formula & functional & remark & harmonic Allen-Feldman heat conductivity at 300 K [W/m-K] & thermal diffusivity κ/(ρc) at 300 K [mm²/s] \\
\hline
amorphous Si53Ca47 oxynitride with 16% N & r2SCAN+rVV10 & a learned potential made the glass; this method failed its lab check; its conductivities tend to be low & 0.889 & 0.426 \\
melt-quenched amorphous SnO$_{2}$-Ga$_{2}$O$_{3}$-ZnO (molar ratio 65.4:23.5:11.1) & r2SCAN+rVV10 & a learned potential made the glass; this method failed its lab check; its conductivities tend to be low & 0.852 & 0.333 \\